Computed values

At the r2SCAN-D4//ωB97X-D3(BJ) level, the gas-phase dissociative ionization e⁻ + CH2FCHF2 → CHF2CHF⁺ + H + 2 e⁻ (parent molecule: 1,1,2-trifluoroethane) shows a 0 K thermochemical threshold energy of 13.44 eV. At the B2GP-PLYP-D3(BJ)//ωB97X-D3(BJ) level, the gas-phase dissociative electron attachment e⁻ + WEtF5 → WEtF4⁻ + F (remark: not checked against measurements) shows a 0 K thermochemical threshold energy of 2.42 eV. At the r2SCAN-D4//ωB97X-D3(BJ) level, the gas-phase ion-pair formation e⁻ + InF2(NH2) → InF2⁻ + NH2⁺ + e⁻ (remark: not checked against measurements) shows a 0 K thermochemical threshold energy of 10.69 eV. According to CCSD(T)//ωB97X-D3(BJ), NH₂⁻ formation from gaseous In(NH₂)₂ by electron-induced ion-pair dissociation, leaving In(NH₂)⁺ (remark: not checked against measurements) has a 0 K thermochemical threshold energy of 8.36 eV. According to CCSD(T)//ωB97X-D3(BJ), the dipolar dissociation (DD) channel e⁻ + TeOF₂ → O⁻ + [TeF₂]⁺ + e⁻ (gas phase) (remark: not checked against measurements) has a 0 K thermochemical threshold energy of 12.28 eV. At the B2GP-PLYP-D3(BJ)//ωB97X-D3(BJ) level, the gas-phase dissociative ionization e⁻ + InMe(iBu) → InMe⁺ + iBu + 2 e⁻ (remark: not checked against measurements) shows a 0 K thermochemical threshold energy of 8.24 eV. According to B2GP-PLYP-D3(BJ)//ωB97X-D3(BJ), the gas-phase dissociative electron attachment e⁻ + AlMe(NEtMe) → AlMe + NEtMe⁻ (remark: not checked against measurements) has a 0 K thermochemical threshold energy of 1.84 eV. According to PBE0-D3(BJ)//ωB97X-D3(BJ), the gas-phase dissociative ionization e⁻ + Nb(NtBu)(NEt2)2 → Nb(NEt2)2⁺ (rearranged) + NtBu + 2 e⁻ (remark: not checked against measurements) has a 0 K thermochemical threshold energy of 10.61 eV. At the CCSD(T)//ωB97X-D3(BJ) level, electron-impact ion-pair formation from gas-phase Mo(NH₂) giving Mo⁺ + NH₂⁻ (remark: not checked against measurements; a structure keeps a stray imaginary mode) shows a 0 K thermochemical threshold energy of 9.06 eV. According to CCSD(T)//ωB97X-D3(BJ), ion-pair dissociation of gaseous IrS into Ir⁺ and S⁻ by electron impact (remark: not checked against measurements; some of this molecule's thresholds have a large triples correction; includes a large, rough spin-orbit shift; a ground state's spin is unsure) has a 0 K thermochemical threshold energy of 10.86 eV. At the r2SCAN-D4//ωB97X-D3(BJ) level, the dipolar dissociation (DD) channel e⁻ + SiH₃(NC₄H₈) → H⁻ + [SiH₂(NC₄H₈)]⁺ + e⁻ (gas phase) (ligand: pyrrolidino) (remark: not checked against measurements) shows a 0 K thermochemical threshold energy of 9.15 eV. At the ωB97M-V//ωB97X-D3(BJ) level, the gas-phase dissociative electron attachment e⁻ + Fe(CO)(NO)2 → Fe(CO)(NO)⁻ + NO (remark: not checked against measurements; spin-contaminated) shows a 0 K thermochemical threshold energy of 0.60 eV. According to PBE0-D3(BJ)//ωB97X-D3(BJ), the gas-phase dissociative electron attachment e⁻ + RhCp(N2) → RhCp⁻ + N2 (remark: not checked against measurements; a ground state's spin is unsure) has a 0 K thermochemical threshold energy of 0.29 eV. According to ωB97M-V//ωB97X-D3(BJ), the gas-phase ion-pair formation e⁻ + LuI3 → LuI2⁺ + I⁻ + e⁻ (remark: not checked against measurements) has a 0 K thermochemical threshold energy of 7.60 eV. According to CCSD(T)//ωB97X-D3(BJ), the gas-phase dissociative electron attachment e⁻ + MeOCH2CH2OMe → CH3OCH2CH2OCH2 + H⁻ (parent molecule: 1,2-dimethoxyethane) (remark: not checked against measurements) has a 0 K thermochemical threshold energy of 3.38 eV. At the CCSD(T)//ωB97X-D3(BJ) level, the gas-phase dissociative ionization e⁻ + TeCl(OiPr) → Te(OiPr) + Cl⁺ + 2 e⁻ (remark: not checked against measurements) shows a 0 K thermochemical threshold energy of 15.62 eV. According to ωB97M-V//ωB97X-D3(BJ), fragmentation of a free ScH molecule into atomic scandium and the H⁻ anion upon electron capture (remark: not checked against measurements; a ground state's spin is unsure; spin-contaminated) has a 0 K thermochemical threshold energy of 1.52 eV. According to r2SCAN-D4//ωB97X-D3(BJ), the gas-phase ion-pair formation e⁻ + TaCl5(NCMe) → TaCl5⁻ + MeCN⁺ + e⁻ (NCMe: acetonitrile) (remark: not checked against measurements) has a 0 K thermochemical threshold energy of 10.18 eV. At the ωB97M-V//ωB97X-D3(BJ) level, the gas-phase ion-pair formation e⁻ + AlMeBr → AlBr⁺ + CH3⁻ + e⁻ (remark: not checked against measurements) shows a 0 K thermochemical threshold energy of 10.39 eV. At the ωB97M-V//ωB97X-D3(BJ) level, the gas-phase dissociative electron attachment e⁻ + SiCl2(OMe2) → SiCl(OMe2)⁻ (as loosely held pieces) + Cl (remark: not checked against measurements) shows a 0 K thermochemical threshold energy of 3.86 eV. According to ωB97M-V//ωB97X-D3(BJ), the gas-phase dissociative electron attachment e⁻ + ReO3(OH) → ReO2(OH)⁻ + O (remark: not checked against measurements) has a 0 K thermochemical threshold energy of 3.75 eV. At the CCSD(T)//ωB97X-D3(BJ) level, the gas-phase dissociative ionization e⁻ + InMe(OMe) → In(OMe) + CH3⁺ + 2 e⁻ (remark: not checked against measurements) shows a 0 K thermochemical threshold energy of 10.40 eV. According to B2GP-PLYP-D3(BJ)//ωB97X-D3(BJ), the gas-phase dissociative electron attachment e⁻ + SiF2(NMe2) → SiF2⁻ + NMe2 (remark: not checked against measurements) has a 0 K thermochemical threshold energy of 1.84 eV. According to CCSD(T)//ωB97X-D3(BJ), the gas-phase dissociative ionization e⁻ + PH(iPr) → PH⁺ + iPr + 2 e⁻ (remark: not checked against measurements) has a 0 K thermochemical threshold energy of 12.77 eV.